First-principles data

When Zr4CuP (P4/mcc) (r2SCAN structure) is calculated with LAK, the specific Sharvin conductance, (001) plane is 0.506 ×10¹⁵ S/m², the specific Sharvin conductance, (100) plane is 0.354 ×10¹⁵ S/m², the specific Sharvin conductance, (110) plane is 0.364 ×10¹⁵ S/m², the specific Sharvin conductance, (101) plane is 0.471 ×10¹⁵ S/m² and the specific Sharvin conductance, (111) plane is 0.454 ×10¹⁵ S/m².

When a dangling bond on an N atom bonded to two Ga and one Al, near SiO2/polar-Al0.25Ga0.75N interfaces (1.1 Å into the Al0.25Ga0.75N from interface 2, the N face, (000-1), of Al0.25Ga0.75N against SiO2, Fermi level at the VBM of Al0.25Ga0.75N, against H2 molecules) is calculated with HISS (remark: one site in one model; not checked against measurements), the defect formation energy with the hydrogen-passivated site as the starting structure, charge 0 is 2.73 eV and the defect formation energy with the hydrogen-passivated site as the starting structure, charge -1 is 4.93 eV.